Calculated properties

When Na4Br2IClF4 [Amm2] is calculated with PBEsol, the CBM effective mass is 1.59 m_e.
When Sn3Se4 [Pbam] is calculated with PET-MAD-S 1.6 (machine-learned potential) (remark: doubtful: it relaxed to a cell whose proportions differ from the given one's by over 8%), the average volume per atom is 30.3 Å^3/atom.
We ran evGW@r²SCAN on ordered Sr0.5Ca0.5Cl2 [Cmmm] and found that its calculated smallest valence-to-conduction band gap at the same k-point is 9.476 eV.
We ran PET-OMAD-S (machine-learned potential) on GaAl5P3Bi3 [Pmm2] and found that its Hill shear modulus is 24.02 GPa, its Hill Young's modulus EH is 63.17 GPa, its νH is 0.315, its longitudinal acoustic velocity (polycrystalline average) is 4.191 km s⁻¹, its speed of sound (shear waves, polycrystal) is 2.179 km s⁻¹ and its elastic Debye temperature θD is 247.4 K.
When YSH [P63/mmc] is calculated with r²SCAN, the lowest optical phonon frequency at Γ (imaginary shown as negative) is 126.1 cm⁻¹.
When Co5V [Cmmm] is calculated with MACE-MPA-0 (machine-learned potential), the lowest optical phonon frequency at Γ (imaginary shown as negative) is 160.3 cm⁻¹.
We ran PBEsol on ZnBeSe2 [I-42d] and found that its highest Γ-point phonon frequency of the simulation cell is 522.7 cm⁻¹.
We ran PBEsol on AlCuMg2Se4 [I-42m] (+3% biaxial strain in the (100) plane) and found that its average volume per atom is 24.0 Å^3/atom.
When Al2ScSi [I4/mmm] is calculated with HSE06, the lowest optical phonon frequency at Γ (imaginary shown as negative) is 86.94 cm⁻¹.
We ran r²SCAN on Al2PSb [P3m1] (+2% biaxial strain in the (0001) plane) and found that its calculated band-gap energy is 0.57 eV.
When WTe3Se8 [R-3m] (at 4 GPa) is calculated with r²SCAN+rVV10, the DOS within ~0.4 eV of EF is 0.365 states/eV per atom.
When ZnPdRuY2 [Imm2] (on the lattice of Y2RuNiZn) is calculated with HSEsol, the DOS within ~0.2 eV of EF is 0.419 states/eV per atom.
We ran PBEsol on CdZn4Se4Te [R3m] and found that its formation energy per atom is -0.55 eV/atom.
When MgIn2S4 [I-42m] is calculated with PBEsol, the CBM effective mass is 0.20 m_e.
We ran RPA@r²SCAN on InZr2N [R-3m] and found that its formation energy per atom is -1.13 eV/atom.
We ran vdW-DF-cx on Zr2S [P-3m1] and found that its lowest optical phonon frequency at Γ (imaginary shown as negative) is 126.6 cm⁻¹.
We ran TPSSh on YK2RbI6 [R-3] and found that its average volume per atom is 52.0 Å^3/atom.
We ran TPSS on NiCs2F6 [Fm-3m] and found that its average volume per atom is 20.5 Å^3/atom.
We ran rVV10 on SnTiTe4 [P3m1] (-0.75% biaxial strain in the (0001) plane) and found that its DOS within ~0.2 eV of EF is 0.670 states/eV per atom, its elastic strain energy is 0.534 meV per atom and its mean in-plane stress (negative in compression) is -0.459 GPa.
We ran PBEsol on PdPt3V2 [Pmm2] and found that its bulk modulus K is 265 GPa.
We ran PBEsol on TiTaSi4 [Amm2] and found that its DOS within ~0.2 eV of EF is 0.439 states/eV per atom, its isotropically averaged Drude plasma energy is 4.149 eV and its ⟨ρλ⟩ (orientational average) is 13.69 10⁻¹⁶ Ω m².
We ran r²SCAN on VBaSbO6 [P312] and found that its theoretical density is 5.044 g cm⁻³, its mean nearest-neighbour (NN) spacing is 1.987 Å, its lattice parameter a is 5.197 Å, its length of lattice vector c is 5.714 Å and its mean Sb-site bond distance (CN = 6) is 1.983 Å.
When InYCO [R-3m] is calculated with SOGGA, the calculated smallest valence-to-conduction band gap at the same k-point is 0.457 eV.
When Ca2BaBr6 [P-31m] (-1.2% uniaxial strain along [0001]) is calculated with PET-OMat-S (machine-learned potential) (remark: without LO-TO splitting), the highest-frequency Γ mode without LO–TO splitting is 193 cm⁻¹.
When MgCd4S5 [I-4] is calculated with vdW-DF3-opt2, the average volume per atom is 24.9 Å^3/atom.
We ran PBEsol on TiNb2V2N5 [P3m1] and found that its average volume per atom is 9.5 Å^3/atom.
When Au2PdNiSb8 [I4/mmm] is calculated with PBEsol, the DOS within ~0.4 eV of EF is 0.410 states/eV per atom.
We ran DD-RSH-CAM on zinc blende Si0.5Ge0.5 [F-43m] (+1.2% uniaxial strain along [001]) and found that its calculated smallest valence-to-conduction band gap at the same k-point is 2.293 eV.
When Ga3InSb2As2 [Pm] is calculated with PBE0 (remark: doubtful: it includes the strain energy of another functional's geometry), the mixing enthalpy with respect to Pm InGa3Sb4 and Pm InGa3As4 is 31.24 meV per atom.
When SrAl2C2 [P-3m1] is calculated with r²SCAN, the CBM effective mass is 0.36 m_e.
We ran PBEsol on KRbSe [P4/nmm] and found that its harmonic mean of the directional hole effective masses is 1.535 m_e, its Hill shear modulus is 7.46 GPa, its Hill Young's modulus EH is 19.33 GPa, its C11 is 27.13 GPa and its C12 is 4.92 GPa.
We ran r²SCAN on RbAgZnS2 [C2/c] and found that its static relative permittivity is 13.3.